Relaxed structures from a DFT study of a Ge vacancy near the interface of SiO2 on relaxed Si0.25Ge0.75(001)

They can include metastable forms and reference structures, such as a clean host or a free molecule. Learned potentials proposed many of the starting structures, and made any amorphous part.

A periodic cell (Ge139H8O144Si132, charge -1, net moment 1 μB), relaxed in HSE06:
423
Lattice="11.2212 11.2212 0 -11.2212 11.2212 0 0.0683 0.5976 30.4881" pbc="T T T"
O -0.649 5.547 0.115
O -0.698 16.812 0.137
O -0.113 11.57 0.349
O -0.113 0.321 0.368
Ge 1.643 7.434 0.518
O -5.891 9.282 0.48
O 5.376 9.279 0.468
O 3.595 11.117 0.457
Ge 6.707 12.378 0.54
Ge 1.65 18.644 0.524
O -7.679 11.116 0.563
Ge -4.684 12.429 0.631
Si -4.55 6.388 0.745
Si 4.793 16.039 0.73
Si 0.942 1.481 0.841
Si 4.758 4.812 0.769
Si -1.171 10.412 0.818
Si 0.966 12.714 0.805
Si -4.56 17.574 0.771
Si -1.597 4.497 0.918
Si 10.074 10.37 0.859
Si -1.601 15.706 0.912
Si -5.359 8.371 1.739
Si 5.878 8.363 1.737
Si 2.761 11.606 1.814
Ge 2.874 5.821 1.907
Si -8.54 11.583 1.916
Ge 5.682 14.156 1.933
Ge 2.898 17.02 1.879
Ge 0.069 8.69 1.955
Ge -2.919 11.44 2.038
Ge 0.079 19.864 2.006
Ge -0.188 3.036 2.145
Ge 8.378 11.415 2.106
Ge -5.747 14.154 2.11
Ge -0.164 14.262 2.115
Ge -2.914 5.775 2.332
Ge -2.938 16.928 2.357
Ge -6.929 7.242 3.289
Ge 4.274 7.281 3.294
Ge 7.064 9.803 3.337
Ge -4.224 9.861 3.334
Ge 1.572 10.047 3.313
Ge 4.173 12.834 3.326
Ge 1.457 15.619 3.346
Ge 1.407 4.428 3.381
Ge -1.408 7.351 3.404
Ge -9.672 10.004 3.398
Ge -1.385 18.466 3.431
Ge -1.536 12.839 3.517
Ge -1.406 1.548 3.629
Ge -7.315 12.861 3.573
Ge -4.263 15.401 3.637
Ge 7.04 15.4 3.585
Ge -0.015 5.874 4.739
Ge -5.722 11.317 4.728
Ge 5.606 11.318 4.68
Ge 0.024 11.378 4.74
Ge 5.523 5.755 4.808
Si -8.294 8.589 4.762
Si 2.905 8.65 4.754
Si 8.476 8.587 4.844
Si -2.788 8.655 4.834
Si 2.833 14.225 4.766
Ge 0.024 16.994 4.786
Ge 5.585 16.955 4.779
Si -2.739 2.947 4.985
Ge -10.984 11.419 4.999
Si -2.812 14.154 5.012
Si 2.475 3.071 5.099
Ge -4.15 7.155 6.14
Ge 1.468 7.25 6.122
Si 4.241 9.996 6.147
Ge 1.433 12.82 6.135
Ge 1.47 18.428 6.133
Si -1.328 21.174 6.145
Si -1.299 4.401 6.158
Si 4.114 4.393 6.212
Ge 7.045 7.157 6.158
Si -7.041 9.959 6.199
Si -1.379 10.006 6.164
Ge -4.272 12.709 6.2
Ge 7.034 12.709 6.178
Si -1.375 15.594 6.203
Si 4.192 15.579 6.167
Ge 0.431 2.996 7.135
Ge -8.628 11.443 7.294
Ge -5.594 8.578 7.535
Ge 5.665 8.639 7.537
Ge 8.54 11.35 7.543
Ge 2.856 11.389 7.544
Ge 5.616 14.178 7.537
Ge -2.719 5.755 7.562
Ge 2.856 5.863 7.601
Ge 0.022 8.624 7.553
Ge -2.779 11.353 7.58
Ge -5.691 14.179 7.561
Ge 0.023 14.204 7.572
Ge -2.779 16.966 7.586
Ge 2.83 16.977 7.561
Ge 0.022 19.793 7.577
Ge -1.134 1.611 8.751
Ge 1.478 4.357 8.923
Ge -9.707 9.953 8.944
Ge -7.14 12.733 8.893
Ge -4.12 4.316 8.957
Ge -1.384 7.212 8.99
Ge 4.263 7.266 8.991
Ge -4.176 9.939 8.987
Ge 1.46 9.987 8.995
Ge 7.111 9.985 8.98
Ge -1.393 12.8 8.988
Ge 4.224 12.81 9.001
Ge -4.195 15.535 8.978
Ge 1.448 15.57 9.001
Ge -1.395 18.395 9.002
Ge 4.243 18.391 8.97
Si -2.603 2.949 10.248
Ge 0.016 5.729 10.343
Ge -11.143 11.372 10.331
Ge -5.63 11.382 10.334
Si -2.787 8.589 10.389
Si 2.871 8.615 10.399
Ge 0.028 11.386 10.406
Ge 5.677 11.389 10.38
Si -8.367 14.208 10.351
Si -2.765 14.186 10.384
Si 2.857 14.211 10.399
Ge -0.001 16.948 10.399
Ge -5.603 16.989 10.368
Ge 5.646 16.953 10.357
Si -2.773 19.809 10.387
Si 2.871 19.782 10.373
Si -1.362 4.321 11.728
Ge 1.472 7.142 11.722
Si -6.976 9.952 11.722
Si -1.406 9.961 11.723
Si 4.268 9.985 11.743
Ge 7.18 12.825 11.702
Si -7.004 15.583 11.73
Si 4.242 15.582 11.748
Ge 1.467 18.363 11.741
Si -1.379 21.202 11.686
Ge -4.181 7.171 11.76
Ge -9.748 12.83 11.757
Ge -4.167 12.801 11.753
Ge 1.469 12.833 11.795
Si -1.4 15.542 11.768
Ge -4.181 18.407 11.763
Ge -2.77 5.708 13.112
Ge -0.024 8.536 13.057
Ge -8.301 11.384 13.117
Ge 2.931 11.392 13.14
Ge 8.522 11.361 13.148
Ge -5.563 14.277 13.136
Ge 5.721 14.268 13.104
Ge -2.786 16.947 13.136
Ge -0.019 19.777 13.053
Ge 0.041 3.004 13.191
Ge 2.841 5.706 13.183
Ge -5.629 8.573 13.171
Ge 5.597 8.58 13.18
Ge -2.742 11.359 13.158
Ge 0.023 14.23 13.213
Ge 2.847 16.927 13.19
Ge 1.415 9.947 14.391
Ge 1.412 21.18 14.396
Ge -1.368 7.084 14.526
Ge 4.388 12.831 14.54
Ge -1.368 18.324 14.526
Ge 4.142 7.193 14.618
Ge -4.122 9.909 14.563
Ge 7.115 9.923 14.553
Ge -6.874 12.823 14.554
Ge -1.379 12.811 14.617
Ge 9.862 12.819 14.613
Ge 4.141 18.418 14.621
Ge 1.462 4.338 14.708
Ge 1.464 15.562 14.712
Ge -4.214 15.675 14.662
Ge 7.026 15.674 14.657
Si -2.695 8.517 15.917
Si 2.667 8.596 15.913
Ge 0.109 11.339 15.918
Si -2.697 19.747 15.921
Si 2.663 19.823 15.913
Ge 0.11 22.565 15.928
Ge -5.452 11.366 15.974
Ge 5.785 11.368 15.974
Si -8.317 14.091 16.026
Si 2.926 14.097 16.006
Si -2.788 14.234 15.975
Si 8.447 14.232 15.974
Ge 0.027 5.815 16.116
Ge 5.575 5.922 16.123
Ge 0.024 17.043 16.115
Ge 5.584 17.145 16.115
Ge -7.438 10.377 17.015
Ge 3.791 10.378 17.002
Si -0.894 9.516 17.088
Si -9.159 12.086 17.108
Si 2.072 12.091 17.085
Si -0.898 20.741 17.093
Si 0.832 7.832 17.249
Si -4.002 12.774 17.33
Si 7.23 12.777 17.333
Si 0.829 19.056 17.251
Si -4.144 7.38 17.415
Si 7.073 7.381 17.415
Si -6.943 15.518 17.365
Si 4.286 15.522 17.358
Ge -1.298 4.2 17.474
Ge -1.305 15.424 17.468
H -0.278 3.161 17.962
H -0.283 14.384 17.953
O -2.805 12.142 18.294
O 8.418 12.143 18.307
O -3.459 6.265 18.372
O -3.46 17.489 18.372
O 3.315 5.074 18.489
O -4.709 8.535 18.455
O 6.51 8.534 18.457
H -7.238 10.021 18.486
H 3.986 10.033 18.477
Si -5.671 13.89 18.527
Si 5.558 13.897 18.521
O 3.316 16.295 18.48
O -1.315 9.966 18.621
O -1.318 21.185 18.628
O 1.876 12.053 18.745
O -9.351 12.038 18.769
O 1.015 7.706 18.903
O 4.375 12.836 18.945
O 1.011 18.927 18.903
O -6.854 12.832 18.957
Si -2.327 5.488 19.215
Si -2.331 16.706 19.216
Si -2.201 11.092 19.365
Si 9.018 11.088 19.375
O 0.913 5.223 19.644
O 0.916 16.444 19.642
Si 2.402 4.63 19.75
Si -8.285 12.815 19.707
Si 2.943 12.817 19.692
Si 2.407 15.854 19.745
O 2.291 3.05 19.847
O -1.268 6.589 19.779
O -1.269 17.803 19.782
Si 6.668 9.15 19.947
Si -4.549 9.156 19.942
O 2.304 14.274 19.852
O -5.017 14.398 19.919
O 6.206 14.406 19.915
Si 0.332 6.699 19.968
O -3.492 10.368 20.027
O 7.725 10.363 20.035
Si 0.33 17.918 19.969
O -3.064 4.812 20.5
O -5.992 9.696 20.475
O 5.222 9.683 20.477
O -1.245 11.842 20.462
O 9.976 11.831 20.475
O -3.07 16.029 20.5
O -4.066 8.013 21.001
O 7.15 8.006 21.005
Si -4.513 15.476 20.986
Si 6.711 15.487 20.98
O 3.003 5.13 21.149
O 3.009 16.365 21.141
O -5.626 16.645 21.064
O 5.601 16.659 21.053
O -8.024 12.233 21.176
O 3.201 12.215 21.153
O 3.988 7.513 21.289
O 3.992 18.749 21.274
O 0.671 7.137 21.482
O 0.666 18.361 21.481
Si 4.233 5.977 21.716
Si -6.781 9.012 21.723
Si 4.435 9.001 21.727
Si 4.239 17.214 21.703
Si -0.643 11.486 21.933
Si 10.577 11.479 21.948
O 3.144 9.841 22.185
O -8.071 9.851 22.186
O -1.143 9.975 22.17
O -10.254 11.473 22.183
O 0.968 11.472 22.165
O -1.14 21.19 22.191
Si -8.646 11.362 22.372
Si 2.575 11.356 22.355
O -4.376 14.707 22.386
O 6.845 14.721 22.383
Si -4.276 8.012 22.608
Si 6.94 8.005 22.613
O -5.665 8.817 22.908
O 5.551 8.813 22.913
O -1.281 12.487 23.023
O 9.927 12.476 23.033
Si 0.506 6.899 23.067
Si 0.506 18.122 23.067
O -4.325 6.505 23.172
O -4.337 17.721 23.178
O 4.208 5.819 23.324
O 4.218 17.063 23.311
O -0.209 5.493 23.398
O -3.059 8.699 23.363
O 8.157 8.691 23.367
O -0.202 16.71 23.395
Si -1.54 9.158 23.489
Si -1.547 20.372 23.507
O -0.46 8.007 23.707
O -0.467 19.218 23.718
O 1.927 6.987 23.813
O -8.107 11.874 23.81
O 3.113 11.88 23.79
O 1.928 18.216 23.808
Si -4.641 14.268 23.911
Si 6.574 14.283 23.906
O -6.002 13.43 24.085
O 5.211 13.443 24.066
O -3.475 13.242 24.341
O 7.733 13.253 24.342
O -1.339 3.458 24.387
Si -1.866 13.185 24.355
Si 9.341 13.184 24.358
O -1.334 14.683 24.398
Si 3.204 6.297 24.502
Si 3.213 17.534 24.491
Si -1.086 5.004 24.665
Si -4.055 5.938 24.668
Si -1.082 16.231 24.662
Si -4.056 17.148 24.67
O -2.457 5.837 24.845
O -1.536 10.074 24.779
O -4.655 15.642 24.789
O 6.557 15.656 24.785
O -2.457 17.059 24.835
O -1.556 21.277 24.805
Si -7.131 12.6 24.887
Si 4.091 12.601 24.866
O 2.797 5.011 25.372
O 3.931 7.38 25.449
O 2.817 16.239 25.352
O 3.933 18.622 25.437
O -4.703 7.002 25.717
O 6.517 6.979 25.729
O -1.402 12.435 25.712
O 9.791 12.433 25.718
O -8.024 13.669 25.692
O 3.2 13.665 25.681
O 4.747 11.573 25.949
O -0.258 5.169 26.031
Si -0.987 10.905 26.005
Si 10.207 10.906 26.024
O -6.482 11.582 25.984
O -0.257 16.418 26.029
O 0.624 10.777 26.123
O 0.597 22.002 26.135
Si 3.216 3.874 26.428
Si 3.224 15.096 26.406
Si -6.041 7.603 26.45
Si 5.18 7.584 26.457
O -6.021 9.165 26.901
O 5.209 9.152 26.877
O -6.575 15.407 27.102
O 4.654 15.401 27.085
Si 4.51 10.583 27.229
Si -6.738 10.588 27.258
O -1.638 10.287 27.35
O 9.561 10.307 27.38
O -8.344 10.428 27.388
O 2.904 10.441 27.395
Si -9.82 11.031 27.522
Si 1.422 11.03 27.514
O 2.182 3.836 27.64
Si -0.494 5.093 27.619
O 2.177 15.064 27.607
Si -0.504 16.315 27.614
O 4.992 6.703 27.802
O -9.908 12.605 27.82
O 1.32 12.604 27.812
O 4.992 17.926 27.78
O -1.997 5.591 27.973
O -2.009 16.81 27.967
O -0.288 14.783 28.136
O -0.278 3.572 28.171
Si -5.991 16.38 28.247
Si 5.235 16.383 28.224
O 0.575 6.114 28.289
O -4.429 15.978 28.348
O 6.799 15.991 28.34
O 0.563 17.313 28.32
Si 1.17 2.867 28.416
Si 1.167 14.095 28.384
Si -0.93 9.758 28.704
O 0.629 10.233 28.677
O -6.248 11.175 28.707
O 5.051 11.16 28.661
Si -0.941 20.98 28.722
O 0.615 21.462 28.692
O -0.893 8.164 28.896
O -0.89 19.383 28.876
Si -3.16 5.442 29.084
Si -3.163 16.647 29.086
Si 0.166 7.087 29.525
Si 0.154 18.311 29.535
O -3.706 6.839 29.745
O -6.694 16.183 29.688
O 4.521 16.195 29.657
H 7.464 13.518 29.777
O -3.718 18.03 29.77
O -1.744 10.417 29.924
H -4.03 13.72 29.892
O 1.548 14.074 29.943
O 1.552 2.822 29.974
O 9.479 10.383 29.968
O -2.571 4.49 30.272
Si 5.118 11.328 30.304
O -2.553 15.685 30.256
Si -6.184 11.337 30.354
H 2.727 9.034 30.456
H 2.721 20.249 30.45

A periodic cell (Ge139H8O144Si132, charge -2, net moment 2 μB), relaxed in HSE06:
423
Lattice="11.2212 11.2212 0 -11.2212 11.2212 0 0.0683 0.5976 30.4881" pbc="T T T"
O -0.642 5.552 0.112
O -0.656 16.783 0.117
O -0.081 0.32 0.367
O -0.082 11.549 0.357
Ge 1.674 7.428 0.513
O -5.851 9.281 0.465
O 5.394 9.285 0.469
O -7.644 11.112 0.507
O 3.613 11.125 0.459
Ge 1.668 18.649 0.531
Ge -4.594 12.411 0.555
Ge 6.731 12.382 0.555
Si 4.808 16.035 0.736
Si 0.976 1.479 0.841
Si 4.791 4.824 0.754
Si -4.531 6.378 0.752
Si -1.138 10.388 0.829
Si 0.981 12.706 0.817
Si -4.535 17.594 0.766
Si -1.573 4.487 0.92
Si 10.098 10.381 0.869
Si -1.584 15.711 0.911
Si -5.337 8.366 1.733
Si 5.899 8.374 1.743
Si 2.779 11.601 1.822
Ge 2.899 5.814 1.901
Si -8.476 11.588 1.879
Ge 5.694 14.154 1.945
Ge 2.912 17.018 1.88
Ge 0.091 8.658 1.967
Ge -2.89 11.417 2.035
Ge -5.635 14.149 2.01
Ge 0.111 19.885 2.016
Ge -0.154 3.036 2.147
Ge 8.411 11.433 2.126
Ge -0.159 14.255 2.118
Ge -2.895 5.757 2.338
Ge -2.904 16.958 2.351
Ge -6.916 7.245 3.287
Ge 4.295 7.279 3.29
Ge -4.191 9.837 3.333
Ge 7.084 9.816 3.342
Ge 1.587 10.033 3.315
Ge 4.183 12.831 3.336
Ge 1.462 15.62 3.346
Ge 1.466 4.4 3.381
Ge -1.368 7.299 3.432
Ge -9.636 10.041 3.393
Ge -1.362 18.493 3.44
Ge -1.525 12.828 3.52
Ge -7.18 12.871 3.453
Ge -4.229 15.411 3.607
Ge 7.054 15.394 3.599
Ge -1.369 1.567 3.656
Ge -5.69 11.307 4.697
Ge 5.616 11.317 4.692
Ge 0.034 11.366 4.741
Ge -5.626 5.736 4.781
Ge 0.011 5.8 4.773
Ge 5.548 5.753 4.801
Si -8.28 8.602 4.752
Si -2.763 8.626 4.833
Si 2.913 8.633 4.757
Si 2.837 14.226 4.769
Ge 0.035 17.002 4.788
Si 8.502 8.618 4.859
Si -2.725 2.955 5.011
Si 2.61 2.967 4.968
Ge -10.91 11.474 5.04
Si -2.803 14.155 5.002
Ge 1.474 7.225 6.122
Ge 7.062 7.168 6.147
Si 4.244 9.986 6.149
Ge 1.436 12.816 6.136
Ge 1.476 18.445 6.13
Si -1.289 4.363 6.24
Si 4.123 4.365 6.158
Ge -4.155 7.161 6.151
Si -7.044 9.987 6.185
Si -1.37 9.992 6.165
Ge -4.263 12.705 6.188
Ge 7.041 12.709 6.188
Si -1.37 15.597 6.199
Si 4.194 15.584 6.168
Si -1.305 21.219 6.156
Ge 0.352 2.835 7.204
Ge -8.667 11.475 7.249
Ge -5.605 8.599 7.521
Ge 5.648 8.613 7.54
Ge 2.856 11.381 7.546
Ge -5.693 14.177 7.541
Ge 5.615 14.181 7.541
Ge -2.732 5.755 7.562
Ge 2.826 5.788 7.581
Ge 0.024 8.603 7.553
Ge -2.775 11.348 7.571
Ge 8.528 11.352 7.578
Ge 0.024 14.204 7.569
Ge -2.779 16.969 7.582
Ge 2.83 16.988 7.558
Ge 0.02 19.806 7.579
Ge -1.23 1.648 8.838
Ge 1.396 4.316 8.911
Ge -9.723 9.986 8.939
Ge -7.169 12.749 8.87
Ge -6.991 7.193 8.967
Ge -1.397 7.207 8.998
Ge 4.229 7.221 8.967
Ge -4.185 9.948 8.983
Ge 1.456 9.976 8.992
Ge 7.088 9.97 8.979
Ge -1.395 12.798 8.983
Ge 4.218 12.809 9.001
Ge -4.201 15.531 8.967
Ge 7.083 15.549 8.971
Ge 1.445 15.576 8.997
Ge -1.399 18.4 8.999
Si -2.674 2.949 10.31
Ge -5.654 11.396 10.316
Si -8.398 14.218 10.34
Ge 0.037 22.6 10.34
Ge 0.007 5.726 10.353
Si -2.798 8.595 10.387
Si 2.861 8.594 10.39
Ge 0.023 11.382 10.401
Ge 5.661 11.382 10.385
Si -2.771 14.186 10.377
Si 2.849 14.214 10.397
Ge -5.616 16.979 10.361
Ge -0.008 16.952 10.396
Ge 5.625 16.967 10.355
Si -2.786 19.806 10.389
Si 2.849 19.803 10.367
Si -1.387 4.33 11.74
Ge 1.451 7.144 11.728
Si -6.988 9.962 11.717
Si -1.418 9.966 11.722
Si 4.251 9.973 11.737
Ge -4.182 12.803 11.743
Ge 7.129 12.827 11.739
Si -7.023 15.578 11.723
Ge 1.455 18.372 11.739
Si -1.396 21.199 11.696
Ge -4.194 7.178 11.759
Ge -9.765 12.83 11.752
Ge 1.46 12.832 11.791
Si -1.408 15.543 11.763
Si 4.224 15.591 11.751
Ge -4.196 18.401 11.758
Ge -2.789 5.716 13.121
Ge -0.038 8.542 13.062
Ge -8.317 11.388 13.115
Ge 2.916 11.386 13.137
Ge -5.578 14.277 13.13
Ge 5.681 14.273 13.127
Ge -2.798 16.945 13.133
Ge -0.036 19.775 13.059
Ge 0.025 3.006 13.189
Ge 2.828 5.708 13.18
Ge -5.643 8.581 13.167
Ge 5.585 8.577 13.179
Ge -2.756 11.365 13.153
Ge 8.5 11.361 13.155
Ge 0.013 14.23 13.211
Ge 2.83 16.934 13.191
Ge 1.398 9.952 14.396
Ge 1.4 21.181 14.394
Ge -1.384 7.091 14.529
Ge -1.383 18.322 14.528
Ge 4.128 7.192 14.617
Ge -4.134 9.913 14.56
Ge 7.098 9.921 14.558
Ge -6.886 12.824 14.552
Ge -1.391 12.813 14.615
Ge 4.357 12.831 14.553
Ge 9.848 12.82 14.612
Ge 4.13 18.423 14.62
Ge 1.449 4.338 14.704
Ge 1.45 15.563 14.713
Ge -4.227 15.674 14.659
Ge 7.006 15.678 14.663
Si -2.71 8.522 15.92
Si 2.653 8.598 15.912
Ge 0.093 11.342 15.924
Si -2.709 19.749 15.923
Si 2.652 19.826 15.913
Ge 0.098 22.568 15.927
Ge -5.462 11.368 15.974
Ge 5.767 11.368 15.979
Si -8.328 14.095 16.023
Si 2.9 14.096 16.02
Si -2.798 14.236 15.973
Si 8.431 14.233 15.972
Ge 0.016 5.817 16.111
Ge 5.567 5.925 16.122
Ge 0.012 17.044 16.115
Ge 5.568 17.151 16.12
Ge -7.449 10.381 17.015
Ge 3.774 10.377 17.009
Si -0.908 9.515 17.09
Si -9.169 12.092 17.106
Si 2.053 12.088 17.098
Si -0.906 20.744 17.092
Si 0.82 7.832 17.248
Si -4.008 12.774 17.329
Si 7.218 12.778 17.334
Si 0.819 19.058 17.25
Si -4.157 7.384 17.418
Si 7.064 7.384 17.415
Si -6.949 15.518 17.36
Si 4.272 15.524 17.359
Ge -1.31 4.203 17.465
Ge -1.316 15.428 17.468
H -0.293 3.164 17.962
H -0.297 14.389 17.96
O -2.811 12.145 18.299
O 8.407 12.149 18.314
O -3.471 6.273 18.38
O -3.468 17.499 18.38
O 3.312 5.07 18.492
O -4.718 8.54 18.461
O 6.499 8.539 18.459
H -7.253 10.027 18.488
H 3.967 10.027 18.484
Si -5.676 13.892 18.521
Si 5.545 13.898 18.52
O 3.309 16.295 18.491
O -1.328 9.961 18.626
O -1.322 21.191 18.629
O -9.361 12.049 18.769
O 1.863 12.044 18.761
O 1.008 7.702 18.902
O 4.362 12.837 18.948
O 1.005 18.929 18.905
O -6.857 12.833 18.957
Si -2.334 5.487 19.208
Si -2.337 16.712 19.215
Si -2.208 11.093 19.367
Si 9.013 11.092 19.376
O 0.905 5.214 19.637
Si -8.287 12.814 19.706
Si 2.933 12.816 19.698
O 0.913 16.447 19.66
Si 2.397 4.63 19.75
O -1.274 6.584 19.782
Si 2.401 15.851 19.754
O -1.274 17.806 19.789
O 2.298 3.051 19.869
Si -4.557 9.161 19.946
Si 6.664 9.154 19.946
O 2.287 14.271 19.854
O -5.023 14.403 19.914
O 6.184 14.41 19.919
Si 0.326 6.691 19.963
O -3.502 10.377 20.035
O 7.724 10.365 20.039
Si 0.325 17.923 19.973
O -3.066 4.803 20.493
O -6.001 9.695 20.484
O 5.223 9.695 20.484
O -1.246 11.836 20.464
O 9.969 11.832 20.48
O -3.076 16.036 20.501
O -4.069 8.022 21.007
O 7.146 8.007 21.002
Si -4.519 15.48 20.981
Si 6.708 15.486 20.977
O 2.99 5.149 21.148
O -5.637 16.645 21.065
O 5.607 16.667 21.06
O -8.026 12.219 21.17
O 3.198 12.225 21.163
O 3.014 16.348 21.151
O 3.989 7.525 21.285
O 3.978 18.743 21.27
O 0.672 7.12 21.478
O 0.664 18.37 21.485
Si 4.225 5.987 21.713
Si -6.793 9.004 21.725
Si 4.438 9.009 21.731
Si 4.239 17.21 21.705
Si -0.642 11.478 21.934
Si 10.572 11.479 21.951
O -8.084 9.842 22.192
O 3.148 9.849 22.195
O -1.127 9.961 22.168
O -10.259 11.473 22.183
O 0.968 11.478 22.176
O -1.144 21.19 22.199
Si -8.652 11.357 22.369
Si 2.576 11.363 22.364
O -4.372 14.708 22.38
O 6.849 14.719 22.379
Si -4.28 8.023 22.613
Si 6.941 8.002 22.609
O -5.684 8.803 22.913
O 5.556 8.813 22.915
O -1.297 12.471 23.021
O 9.926 12.475 23.04
Si 0.498 6.88 23.061
Si 0.508 18.124 23.069
O -4.299 6.515 23.173
O -4.336 17.714 23.168
O 4.198 5.835 23.321
O 4.226 17.065 23.314
O -0.191 5.46 23.397
O -3.084 8.749 23.368
O 8.163 8.676 23.367
O -0.204 16.714 23.392
Si -1.546 9.151 23.485
Si -1.545 20.368 23.514
O -0.509 7.959 23.684
O -0.455 19.224 23.727
O 1.911 6.999 23.82
O -8.112 11.876 23.805
O 3.115 11.885 23.799
O 1.934 18.209 23.807
Si -4.642 14.27 23.903
Si 6.577 14.285 23.902
O -6 13.423 24.061
O 5.209 13.455 24.063
O 7.73 13.248 24.34
O -3.474 13.253 24.345
O -1.342 3.449 24.407
Si -1.867 13.181 24.353
Si 9.337 13.177 24.367
O -1.317 14.674 24.385
Si 3.197 6.312 24.502
Si 3.217 17.526 24.494
Si -1.073 4.994 24.669
Si -4.039 5.939 24.666
Si -1.08 16.223 24.659
Si -4.059 17.145 24.662
O -2.442 5.834 24.844
O -1.494 10.053 24.782
O -4.669 15.643 24.781
O 6.569 15.659 24.779
O -2.461 17.043 24.83
O -1.566 21.27 24.815
Si -7.128 12.602 24.875
Si 4.098 12.607 24.872
O 2.818 16.228 25.348
O 2.801 5.022 25.37
O 3.929 7.397 25.442
O 3.938 18.608 25.445
O -4.692 7.001 25.713
O 6.516 6.986 25.711
O -1.407 12.425 25.706
O 9.784 12.422 25.725
O -8.007 13.68 25.68
O 3.21 13.664 25.696
O 4.77 11.583 25.948
O -0.241 5.171 26.03
Si -0.97 10.902 26.007
Si 10.207 10.897 26.032
O -6.474 11.581 25.964
O -0.255 16.411 26.023
O 0.643 10.796 26.122
O 0.599 21.998 26.132
Si 3.229 3.882 26.422
Si -6.03 7.597 26.449
Si 5.185 7.597 26.445
Si 3.235 15.099 26.415
O -6.01 9.163 26.877
O 5.221 9.164 26.866
O -6.561 15.422 27.09
O 4.669 15.415 27.08
Si -6.724 10.586 27.238
Si 4.529 10.596 27.232
O -1.617 10.285 27.352
O 9.57 10.3 27.39
O -8.331 10.43 27.371
O 2.922 10.462 27.391
Si -9.808 11.03 27.515
Si 1.438 11.045 27.516
O 2.197 3.833 27.634
Si -0.479 5.09 27.619
O 2.196 15.073 27.622
Si -0.49 16.328 27.613
O 5.001 6.718 27.788
O -9.894 12.605 27.806
O 1.327 12.617 27.815
O 5.015 17.93 27.786
O -1.983 5.587 27.968
O -1.994 16.82 27.965
O -0.269 14.801 28.146
O -0.264 3.565 28.16
Si -5.978 16.396 28.237
Si 5.255 16.385 28.228
O 0.593 6.105 28.292
O -4.415 16 28.338
O 6.817 15.987 28.338
O 0.581 17.338 28.295
Si 1.185 2.864 28.411
Si 1.181 14.106 28.398
Si -0.906 9.754 28.706
O 0.65 10.237 28.672
O -6.213 11.164 28.678
O 5.071 11.168 28.663
Si -0.927 20.983 28.735
O 0.631 21.46 28.687
O -0.864 8.16 28.883
O -0.878 19.386 28.894
Si -3.141 5.436 29.086
Si -3.15 16.665 29.085
Si 0.189 7.083 29.527
Si 0.181 18.315 29.534
O -3.689 6.83 29.747
O -6.685 16.206 29.672
O 4.539 16.193 29.658
H 7.475 13.524 29.787
H -3.879 13.602 29.793
O -3.696 18.054 29.759
O -1.716 10.406 29.929
O 1.568 2.823 29.965
O 9.499 10.396 29.977
O 1.561 14.073 29.955
O -2.546 4.481 30.267
Si -6.138 11.332 30.325
Si 5.139 11.336 30.311
O -2.55 15.701 30.257
H 2.733 9.044 30.435
H 2.743 20.246 30.448
